Computed values

Within r²SCAN, a Zn atom (bonded to 5 O at 1.97 to 2.20 Å) in amorphous InGaZnO4 (defect-free, quenched sample 3) (remark: such values missed their lab check; a learned potential made the glass; the sign means little, as η is near 1) is found to have a ⁶⁷Zn C_Q of 10.7 MHz and an EFG tensor asymmetry of 0.93.